At the DFT-LDA level, Sn₃Y [Fm3̄m] (P = 1 GPa) shows a V/N of 26 Å³ per atom. According to PET-OMat-S (machine-learned potential), CoTaSi₂ [Pmmm] has a V/N of 13 Å³ per atom.